At the r2SCAN+D3(BJ) level, BrI3La4Pt4 (#8) shows a volume of 32 Å³/atom. At the DFT-LDA level, GeV5 (#65) (at 5 GPa) shows a volume of 12 Å³/atom.